{"formula": "ordered Hf0.4Zr0.6C (100) surface", "sg": "C2/m", "case": "14.2 Å thick", "xc": "HSE06", "theoretical VBM–CBM gap [eV]": 0.00}
{"formula": "Zr5NbCN5", "sg": "P4/mmm", "case": "neutral Nb-on-Zr antisite (next to 1 C and 5 N), 48-atom cell", "xc": "r2SCAN", "average outward movement of the atoms coordinating the defect site [Å]": -0.013, "maximum change in position of a host atom [Å]": 0.031}
{"formula": "Br1 Cr1 Se1", "case": "2D sheet", "xc": "HISS", "VBM depth below vacuum [eV]": 6.95}
{"formula": "Hf3Ge", "sg": "P1", "case": "neutral Hf vacancy (next to 4 Ge), 32-atom cell", "xc": "HSE06", "density of states N(E) averaged over approximately EF ± 0.4 eV [states/eV per atom]": 0.656}
{"formula": "In2 Zn4 Zr3 (110) surface", "sg": "C2/m", "case": "7.9 Å thick", "xc": "r2SCAN", "nearest-neighbor distance averaged over all atoms [Å]": 2.678, "film thickness measured between the outermost atomic centers [Å]": 6.869, "smallest interatomic separation [Å]": 2.472}
{"formula": "Cu1 In1 Mg4", "sg": "C2/c", "case": "lithium-for-magnesium substitution (Li_Mg) (13-fold site), 1 of 16 replaced", "xc": "HISS", "density of states N(E) averaged over approximately EF ± 0.4 eV [states/eV per atom]": 0.290}
{"formula": "S4 Se2 Sn3", "case": "arsenic-for-selenium substitution (As_Se) in a sheet, As doping level: 25%", "xc": "r2SCAN", "thickness d from the bottommost to the topmost atom [Å]": 3.399, "average nearest-neighbor distance at the 3-coordinate dopant site [Å]": 2.720, "relative change in area per atom [%]": -0.871}
{"formula": "C1 Ni3 (11-20) surface", "sg": "P6322", "case": "9.0 Å thick", "xc": "HSE06", "density of states N(E) averaged over approximately EF ± 0.2 eV [states/eV per atom]": 0.388}
{"formula": "Co8 Pd1 S8", "sg": "I4/mmm", "case": "tin-for-cobalt substitution (Sn_Co), 1 of 16 replaced", "xc": "BEEF-vdW", "density of states N(E) averaged over approximately EF ± 0.4 eV [states/eV per atom]": 0.667}
{"formula": "As1 Mo1 Ni1 (10-10) surface", "sg": "P-62m", "case": "5.2 Å thick", "xc": "PBEsol", "density of states N(E) averaged over approximately EF ± 0.2 eV [states/eV per atom]": 1.036}
{"formula": "Al2 Ni1 Ti1", "sg": "P3m1", "case": "neutral nickel antisite on the aluminum site (Ni_Al) (12-fold site), periodic cell with 36 atoms", "xc": "r2SCAN+rVV10", "density of states N(E) averaged over approximately EF ± 0.4 eV [states/eV per atom]": 0.623}
{"formula": "As1 La1 Pt1", "sg": "P63/mmc", "case": "neutral boron interstitial (B_i), periodic cell with 24 atoms", "xc": "r2SCAN+SOC", "density of states N(E) averaged over approximately EF ± 0.4 eV [states/eV per atom]": 0.303}
{"formula": "ordered Ga0.5Al0.5N (100) surface", "sg": "Pca21", "case": "13.6 Å thick", "xc": "MACE-MPA-0 (machine-learned potential)", "E_surf [J/m²]": 1.75}
{"formula": "Ir5 Mn1", "case": "(010)-oriented film, film thickness ~11 Å", "xc": "PBEsol", "density of states N(E) averaged over approximately EF ± 0.2 eV [states/eV per atom]": 1.017, "spin polarization near the Fermi level [%]": 14.54, "largest on-site spin moment [Bohr magnetons]": 2.140}
{"formula": "Cl6 Cs2 Mn1", "sg": "Fm-3m", "xc": "WC", "magnetic moment per atom [μB per atom]": 0.33}
{"formula": "Zr2ZnO", "sg": "Cmcm", "xc": "PBEsol", "formation energy per atom [eV/atom]": -1.46}
{"formula": "Y21Se13Cl", "sg": "P3", "xc": "r2SCAN", "a-axis lattice constant [Å]": 10.32, "unit-cell edge length c [Å]": 10.02}
{"formula": "Eu1 Pt2", "sg": "Fd-3m", "case": "cobalt-for-platinum substitution (Co_Pt), 1 of 16 replaced", "xc": "PBEsol", "remark": "doubtful", "M_tot per cell [Bohr magnetons]": 55.78}
{"formula": "MgZn2S2Se", "sg": "Imm2", "case": "(010) surface, 11.8 Å film", "xc": "LDA", "VBM depth below vacuum [eV]": 6.17}
{"formula": "Ag2 Ba2 F2 Se1 Te1", "sg": "P4mm", "case": "antimony-for-tellurium substitution (Sb_Te), 1 of 4 replaced", "xc": "DD-r2SCANH", "theoretical widest DOS gap near the Fermi level EF [eV]": 1.645, "theoretical E_gap (HOMO-LUMO) [eV]": 0.000, "largest on-site spin moment [Bohr magnetons]": 0.292}
{"formula": "Al1 Mo3 Nb3 Pt1", "sg": "R3", "case": "zinc-for-aluminum substitution (Zn_Al), 1 of 4 replaced", "xc": "BEEF-vdW", "remark": "doubtful: it includes the strain energy of another functional's geometry", "ΔE_sub [eV]": 0.98}
{"formula": "Ag2 Al1 Cu3 (001) surface", "sg": "P2/m", "case": "13.1 Å thick", "xc": "r2SCAN", "workfunction [eV]": 4.70}
{"formula": "TiIn3", "sg": "I4/mmm", "case": "(100) surface, 8.3 Å film", "xc": "PBEsol", "workfunction [eV]": 4.29}
{"formula": "Ge1 N2 Zn1 (11-20) surface", "sg": "R3m", "case": "6.4 Å thick", "xc": "LDA", "E_vac − E_CBM [eV]": 5.13}